Q: What does r²SCAN+SOC give for the (110) surface of Sc3VRu4 (P4/mmm) (6.6 Å film)?
A: The work function Φ is 4.29 eV.

Q: What does hybrid DFT (HSE06) give for the (101) surface of Sn4SbAs2 (I-42m) (10.5 Å film)?
A: The work function Φ is 4.42 eV.

Task: estimate the HISS result for a (100)-oriented film of LaAu3Al3 (ca. 9 Å thick, in the ordered crystal's own setting).
Answer: work function Φ 4.14 eV

Task: estimate the vdW-DF3-opt1 result for a two-dimensional (2D) nanosheet of PtPd2Te3Se3 (R3) (N = 4 layers) (remark: doubtful).
Answer: work function Φ 4.70 eV

Task: estimate the HSEsol result for the (0001) face of Ir3Rh (P63/mmc) (11.0 Å thick film).
Answer: work function Φ 5.74 eV

Q: What does HSEsol give for the (110) surface of HfIrCoIn (F-43m) (4.5 Å film) (remark: doubtful)?
A: The work function Φ is 3.99 eV.

Q: What does DFT (r2SCAN) give for the (110) face of La5Au (P4/mmm) (5.3 Å thick film)?
A: The work function Φ is 2.78 eV.

Task: estimate the HSE12s result for a (100) film of Ti2In5 (about 10 Å thick, with Ga for the outermost In) (remark: doubtful).
Answer: work function Φ 3.81 eV